| formula | system | theory | remark | E_bind(H) referenced to H interstitial 5.6 Å deep in a-GeO2, EF = EV of Ge, positive for binding [eV] | H passivation (binding) energy vs. interstitial H at 5.6 Å depth in amorphous GeO2, EF − EV = Eg/2 in Ge, positive if bound [eV] |
|---|---|---|---|---|---|
| a Ge dangling bond (backed by three O) with added H near the interface of GeO2 on Ge(110) | 2.0 Å into the amorphous GeO2 from interface 2 | r²SCAN | one site in one model; a lower structure may be missing; not checked against measurements | 1.32 | 1.45 |